Calculated properties

Within DFT-r2SCAN, the (110) surface plane of cubic CoLa4Mg (#216) (La6Mg2Co2-terminated, with Mg beneath and, on the other side, Mg-terminated, with 5 La beneath) is found to have a mean surface energy of 0.78 J/m² and a mean tensile surface stress averaged over directions of 0.4 N/m. Within r2SCAN with HSE06 band edges, interstitial N in Hf2(CN2)N2 (P-3m1) (in equilibrium with the phases into which the crystal would decompose) (remark: further charges may be stable) is found to have a formation energy with Fermi level at valence band top (charge +3) of 1.36 eV, a formation energy with Fermi level at valence band top (charge +2) of 2.06 eV, a formation energy with Fermi level at valence band top (charge +1) of 2.81 eV, a formation energy with Fermi level at valence band top (charge 0) of 3.92 eV, a formation energy with Fermi level at valence band top (charge -1) of 4.90 eV and a formation energy with Fermi level at valence band top (charge -2) of 6.99 eV. Within r2SCAN with HSE06 band edges, substitutional Mg on the In site in double perovskite InO6Sr2Ta is found to have a unpaired electrons (charge +2) of 1, a unpaired electrons (charge +1) of 0.00, a unpaired electrons (charge 0) of 1 and a unpaired electrons (charge -1) of 0.00. monoclinic MnNiTe4 (#10) was studied in r2SCAN+rVV10, where its exfoliation energy equals 28.3 meV/Å², its exfoliation energy equals 124 meV/atom, its layer states at Fermi level equals 0.54 per eV per atom, its layer work function equals 4.79 eV and its layer net moment equals 2.82 μB per formula unit. The (110) surface of Co4Si (I4/m) (ending in Co over Co and Co) was studied in DFT-r2SCAN, where its work function equals 4.29 eV. The (011) surface plane of orthorhombic Br4GaNa (#62) (Br-terminated, with Br and Br beneath, from the bulk band edges) was studied in r2SCAN+rVV10, where its ionization potential equals 7.33 eV. Within DFT-HSE06, the (100) surface plane of orthorhombic Br2Sr (#62) (Br-terminated, with Br and Sr beneath, from the bulk band edges) is found to have an electron affinity of 1.81 eV. Within r2SCAN with HSE06 band edges, substitutional N on the O site in double perovskite O6SbSmSr2 (site 4e at 0.27 0.69 0.04) is found to have an emission width at 300 K (electron capture at charge 0) of 0.64 eV. The (10-14) surface plane of rhombohedral B2InO6Y (#148) (O-terminated, with O and YInB2O2 beneath) was studied in DFT-r2SCAN, where its outer atoms move out from slab middle (O) equals -0.14 Å. Within r2SCAN+rVV10 with HSE06 band edges, the Se vacancy in hexagonal MoSe8W3 (#187) (site 2h at 1/3 2/3 0.44, in the growth that favours it most) is found to have a formation energy with Fermi level in mid gap of 2.16 eV. The F vacancy in monoclinic FMoO4Tm (#12) (in the growth that favours it most) was studied in r2SCAN with HSE06 band edges (remark: further charges may be stable), where its formation energy with Fermi level in mid gap equals -0.86 eV. Within DFT-HSE06, the (0001) surface plane of trigonal CaSb2Zn2 (#164) (Zn-terminated, with Sb beneath, from the bulk band edges) is found to have an ionization potential of 4.40 eV. Within r2SCAN with HSE06 band edges, interstitial Be in Be2PN3 (Cmc21) is found to have a zero phonon line (hole capture at charge 0) of 3.78 eV, a relaxation energy (hole capture at charge 0) of 2.22 eV, an emission peak if radiative (hole capture at charge 0) of 1.57 eV and an emission width at 300 K (hole capture at charge 0) of 0.96 eV. O vacancy in BaAu2O4 (I41/a) was studied in r2SCAN with HSE06 band edges, where its zero phonon line (hole capture at charge -1) equals 2.24 eV, its relaxation energy (hole capture at charge -1) equals 0.37 eV, its mean phonon energy (hole capture at charge -1) equals 39 meV, its lower bound on the Huang Rhys factor (hole capture at charge -1) equals 9.6, its classical barrier to nonradiative capture (hole capture at charge -1) equals 2.32 eV and its emission peak if radiative (hole capture at charge -1) equals 1.86 eV. Within DFT-r2SCAN, the (001) surface plane of r-Al2Ti (Al-terminated, with Ti beneath) is found to have a work function of 4.32 eV. Within DFT-r2SCAN, the (0001) surface plane of hexagonal LaMgZn (#189) (Mg3Zn2-terminated, with La3Zn beneath and, on the other side, La3Zn-terminated, with Mg3Zn2 beneath) is found to have a mean surface energy of 0.98 J/m² and a mean tensile surface stress averaged over directions of 0.5 N/m.